## tetragonal Sr5Cu2O8(101) (I4/mmm, #139)
PET-MAD results
MLIP molecular adsorption energy of H2 (MLIP-relaxed structures): -0.08 eV

## II-Ni4Nb2O9(100)
PET-MAD results
MLIP molecular adsorption energy of H2 (MLIP-relaxed structures): -0.15 eV